First-principles data

Ta4ReWMn2 (space group Pmm2) by TPSS (remark: doubtful: it includes the strain energy of another functional's geometry) → excess enthalpy over a mechanical mixture of Pmma Ta$_2$WMn and Pmma Ta$_2$ReMn -0.723 meV per atom